* NiSi [Pnma, No. 62], migration of the bromine interstitial, relaxed state Br sitting on a Si site, Si expelled, highest migration saddle along [010], Br surrounded by 3 Ni and 3 Si, host Ni and Si atoms moved off lattice positions: r²SCAN Bader charge on Br -0.50 e, bromine atomic volume V from Bader partitioning 17.4 Å³
* ZrN [Fm-3m], interstitial Br, most stable site, Br takes a site of N and pushes that atom out, Br next to 4 N and 6 Zr, host N displaced off the lattice sites: r²SCAN Bader charge on Br -0.83 e, bromine atomic volume V from Bader partitioning 17.8 Å³
* bare Mo(110), Br atom (in BrSi; bonded to Si) of reacted SiBr4 (split into BrSi (on Mo) and 3 × Br (on Mo)), coverage 0.89 per nm²: r2SCAN on r2SCAN+rVV10 geometries (remark: other products may be lower) Bader effective charge of bromine in the ground state -0.68 e
* (101)-oriented α-cristobalite SiO2 with a single-silanol surface concentration of 4.9 × 10¹⁴ cm⁻², Br atom (bonded to Ta; Br-Ta 2.48 Å; one of 4 alike) of intact adsorbed TaBr5, surface concentration Γ = 0.61 nm⁻²: r2SCAN on r2SCAN+rVV10 geometries Bader effective charge of bromine in the ground state -0.47 e, Bader charge on core-ionised Br, counting the hole's positive charge 0.11 e, ΔN_Bader of the adsorbate (core-hole state minus ground state, overestimates charge transfer) 0.08, difference between the highest and lowest initial-state Br 3d5/2 shifts of like atoms 0.11 eV
* PtAl2 [Fm-3m], Br trapped at a vacancy of Al, Br next to 4 Pt and 6 Al: r²SCAN Bader charge on Br -0.38 e, bromine atomic volume V from Bader partitioning 21.5 Å³
* hydroxylated monoclinic HfO2(-111) surface (2.3 terminal OH/nm², 2.3 bridging OH/nm²), Br atom (bonded to Br, and to Hf of the surface) of intact adsorbed Br2, surface concentration Γ = 0.76 nm⁻²: r2SCAN on r2SCAN+rVV10 geometries Bader effective charge of bromine in the ground state 0.06 e